Computed values

Task: estimate the r2SCAN+rVV10 result for Mg27Te16Se7S4 (space group F-43m).
Answer: elastic shear modulus 38 GPa and Young's modulus E 92 GPa

Task: estimate the r2SCAN result for Mo3Se3I (space group R-3).
Answer: elastic shear modulus 26 GPa and Young's modulus E 65 GPa

Q: What does r2SCAN give for IrCa (space group P63/mmc)?
A: The elastic shear modulus is 38 GPa and the Young's modulus E is 100 GPa.

Q: What does r2SCAN give for Mn31ScSi8B12 (space group Pm)?
A: The elastic shear modulus is 116 GPa and the Young's modulus E is 279 GPa.

Q: What does r2SCAN give for HfAl2O5 (space group Pbam)?
A: The elastic shear modulus is 123 GPa and the Young's modulus E is 310 GPa.

Task: estimate the r2SCAN result for BeNiCo2Si4 (space group R-3m).
Answer: elastic shear modulus 98 GPa and Young's modulus E 251 GPa

Task: estimate the r2SCAN result for AlBeMgCuS4 (space group P21).
Answer: elastic shear modulus 35 GPa and Young's modulus E 92 GPa

Task: estimate the r2SCAN result for MnGa4 (space group Im-3m).
Answer: elastic shear modulus 68 GPa and Young's modulus E 162 GPa

Task: estimate the r2SCAN result for Mg3HgS4O16 (space group P-4m2).
Answer: elastic shear modulus 28 GPa and Young's modulus E 75 GPa

Task: estimate the r2SCAN+rVV10 result for Sr6O5Cl2 (space group R-3m).
Answer: elastic shear modulus 28 GPa and Young's modulus E 70 GPa

Q: What does r2SCAN give for Co2Mn (space group P-3m1)?
A: The elastic shear modulus is 84 GPa and the Young's modulus E is 214 GPa.

Task: estimate the r2SCAN result for Zn7BeTeSe7 (space group P3m1).
Answer: elastic shear modulus 30 GPa and Young's modulus E 77 GPa